First-principles data

polar orthorhombic ZrO2 (S.G. 29, Pca21), 6.25% O site vacancies, uncompensated (stress-free, Zr32O60 cell) was studied in PBEsol (remark: not checked against measurements), where its Hill bulk modulus equals 186 GPa and its Hill shear modulus equals 97 GPa.
Within r2SCAN, an O atom (bonded to 1 In, 2 Ga and 1 Zn; 3.57 Å from the defect) at an O vacancy (charge 0; the missing O was bonded to 1 In, 1 Ga and 2 Zn; nearest metals Zn at 1.4 Å, Zn at 1.7 Å, In at 2.3 Å, Ga at 2.7 Å and Ga at 3.1 Å) in amorphous InGaZnO4 generated with a cooling rate of 3 K/ps (remark: not checked against measurements; a learned potential made the glass; includes a lasting rearrangement of the glass; with the core hole its sign may differ) is found to have an initial-state O 1s binding-energy shift (relative to its element's mean in the defect-free film) of 0.49 eV and an initial-state O 1s binding-energy shift (relative to the same atom without the defect) of 0.02 eV.
The reaction CH3* + H* → CH4(g) (recombinative desorption) at an atom of a step's edge and the lower terrace's nearest (Si-CH3 and C-H) on H-covered 4H-SiC(000-1) with bilayer steps, apart from the reacting sites (2.62 nm² cell) was studied in r2SCAN+rVV10 (remark: this method missed its lab check on barriers; a state with two lone dangling bonds may have a lower, spin-polarized form), where its activation barrier equals 3.25 eV, its reverse barrier (from the adsorbed products) equals 0.16 eV and its overall barrier (largest rise from any state to a later one, desorption included) equals 3.25 eV.
Within HSE06, the sulfur–chlorine complex (S_Si–Cl_i) in diamond cubic elemental silicon (Fd-3m) (charge 0, spin 1/2, about Cs symmetry, nucleus: S with 2 Si at 2.18 Å, part of the defect, 3.28 Å from the atom with the most spin) is found to have a net spin on the atom (in its Voronoi cell) of 0.021 electrons, a net s spin on the atom (in its PAW sphere) of 0.004 electrons, a net p spin on the atom (in its PAW sphere) of 0.005 electrons and a net d spin on the atom (in its PAW sphere) of 0.001 electrons.